| compound | space group | case | functional | remark | result |
|---|---|---|---|---|---|
| clean GaAs(110) surface | - | S atom (bonded to H and C, and to Ga of the surface) of intact adsorbed EtSH, coverage = 0.74/nm2 | PBEsol ΔSCF on r2SCAN+rVV10 geometries | its lab check passed, but had no case like this | S 2p3/2 BE (vs. E_vac of the adsorbate-free surface, one-point calibration to experiment) 168.50 eV |
| NH3 adsorbed on fluorinated anatase TiO2(001), with 4.7 terminal F per nm² | - | coverage 0.78 per nm², intact | r2SCAN+rVV10 | the real surface's reconstruction is left out | shortest adsorbate–surface N–Ti distance 2.19 angstrom; shortest N-H···F hydrogen bond length, from adsorbate H to acceptor F 2.18 angstrom; largest adsorption-induced change in N-H bond length 0.008 angstrom |
| ZnInGaO4 | R3m | ordered model | DFT (PBEsol) | - | Ga–O interatomic distance (3 closest O neighbours) 1.91 angstrom; longitudinal force constant ΦL(Ga–O) for the 3 O atoms nearest to Ga 6.9 eV/Å²; separation between gallium and its 4th closest neighboring oxygen atom 1.96 angstrom; bond-stretching force constant k between Ga and its 4th closest O atom 5.1 eV/Å²; separation between gallium and its 5th closest neighboring oxygen atom 1.97 angstrom; bond-stretching force constant k between Ga and its 5th closest O atom 4.8 eV/Å² |
| F on O's site in amorphous In-Ga oxide (In:Ga = 2:1) | - | at an O site originally bonded to Ga at 1.85 Å, In at 2.07 Å, In at 2.11 Å, Fermi level at the conduction band minimum, against ½F2 and ½O2 | HSE06 (relaxed in HSE06) | a learned potential made the glass; not checked against measurements; one site in one model; may include the glass's own relaxation | formation energy in charge state +1 -0.79 eV; formation energy in charge state -1 1.41 eV |
| bare Ru(0001) | - | C atom (bonded to H and 2 C, and to 2 Ru of the surface) of intact adsorbed (benzene)(1,3-cyclohexadiene)ruthenium, coverage 0.99 per nm² | r2SCAN on r2SCAN+rVV10 geometries | partly dissociated, with a bond stretched by over 18%; at best metastable, as a reacted form is lower | C Bader charge (ground state) -0.24 e; C Bader charge (core-hole state, incl. hole charge) -1.18 e; core-hole-induced increase in the adsorbate's Bader electron count (overestimates CT) 0.91 |
| Os | P6₃/mmc | substitutional Mo impurity | PBEsol on r2SCAN geometries | not checked against measurements | solution energy of Mo relative to bulk Mo -0.35 eV |
| Ruddlesden-Popper phase Ba₂TiO₄ | - | (001) film at +2% biaxial strain, space group Cmcm, the ideal Ruddlesden-Popper cell's axes a ≤ b, single domain at 0 K and fixed strain | DFT-LDA | the same calculation in r2SCAN+rVV10 missed its lab check | ⟨εs⟩ 41.8; static dielectric constant perpendicular to the film 18.3; static εr (E ∥ a) 53.5; static relative permittivity along the b axis 53.5; zero-frequency relative permittivity for E ∥ c 18.3 |
| short-circuited W(110)/Pca2_1-Hf₀.₅Zr₀.₅O₂(001)/W(110) heterostructure | - | 8 cation planes thick, ordered alloy, bcc W strained to fit the film, abrupt single-domain model, polarization counted from cubic fluorite, with La in place of all the outermost cations and 1/2 O removed for each outermost cation at its top interface, polarized away from the top interface, planes counted from the interface that the polarization points away from | r2SCAN+rVV10 | not checked against measurements | cation ⟨q_Bader⟩ in cation layer 7 2.66 e; cation ⟨q_Bader⟩ in cation layer 8 2.31 e |
| AgZr₂ | I4/mmm | r²SCAN geometry | DFT (PBEsol) | - | Fermi velocity averaged over the Fermi surface 4.89 ×10⁵ m/s |
| the reaction SiHCl* → SiCl* + H* on Mo(111) | - | - | harmonic transition-state theory on rev-vdW-DF2 | this method missed its lab check on barriers; only an estimate, as no saddle converged; a reactant or product has no intact minimum | log10 of the reverse rate coefficient in s⁻¹ per surface site at 300 °C, for unit coverages of the reacting species 4.9 |
| a free-standing (001) film of 6 cation layers cut from polar orthorhombic (Pca21) Hf0.5Zr0.5O2 | - | polar axis c, Hf and Zr in alternate planes, with 1 × (F⁻ added on the positive face and O replaced by F on the negative face) per 26 Å² cell | one-shot HSE06 on r2SCAN+rVV10 orbitals and geometries | this method missed its lab check; the k-mesh can miss a band edge | IP (bulk VBM, P⁺ surface) 7.52 eV; ionization energy from the bulk VBM at the negative polar surface 8.45 eV |
| P_Si defect in the topmost plane of the Si-terminated (110) surface of Mo₃Si | - | - | rev-vdW-DF2 | this method missed its lab check on pure metals | substitutional impurity formation energy (μ_P set by gaseous PH₃ minus 3/2 H₂, μ_Si by bulk solid Si) -1.14 eV; segregation energy relative to the equivalent site 3.2 Å below the surface (negative if this site is favored) -1.33 eV |
| Cu | Fm3̄m | Sn impurity on the (111) surface, unreconstructed stepped (332) surface, 11.7 Å wide terraces, close-packed B steps with triangular microfacets, decorated with one Sn adatom every 7.6 Å along the edge | DFT (PBEsol) | converged only to about 0.04 eV | work function change relative to the clean surface 0.00 eV |
| wurtzite AlN with Mg on 16.7% of the cation sites and Zr on 16.7% of the cation sites | - | (0001) film at -1% biaxial strain, one quasi-random Al32Mg8Zr8N48 cell | DFT-LDA | the same calculation in r2SCAN+rVV10 missed its lab check | kt^2 15.7 % |
| H₂O/W(110) adsorption system | - | - | rev-vdW-DF2 | this method missed its lab check on binding energies | free energy of adsorption with harmonic vibrational contributions at 200 °C and 10 Pa 0.37 eV; free energy of adsorption with harmonic vibrational contributions at 300 °C and 10 Pa 0.58 eV; free energy of adsorption with harmonic vibrational contributions at 400 °C and 10 Pa 0.79 eV |
| surface decomposition of SiF₃I* to SiF₂I* + F* on the Si termination of CoSi₂(111) | - | - | optB88-vdW//rev-vdW-DF2 | the same calculation in rev-vdW-DF2 missed its lab check; a lower path, on which other bonds change too, may exist | intrinsic activation energy of the surface step, from the adsorbed reactant 1.07 eV; saddle-point energy with respect to the gaseous reactant 0.64 eV |